Cu2Ga2SeTe3 (C2), -3.6% biaxial strain in the (001) plane, other dimensions held | r2SCAN | lowest optical phonon at the zone centre (negative if imaginary) 54.19 cm⁻¹
AuSn2 (I4/mcm) | PBEsol | lowest optical phonon at the zone centre (negative if imaginary) 14.79 cm⁻¹
SrCaY2Au4Zn4 (C2/m), +2.4% biaxial strain in the (001) plane, other dimensions held | PBEsol | lowest optical phonon at the zone centre (negative if imaginary) 38.43 cm⁻¹
LaHfCu2 (P4/mmm), on the lattice of LaHfRh2 | PBEsol | lowest optical phonon at the zone centre (negative if imaginary) 66.25 cm⁻¹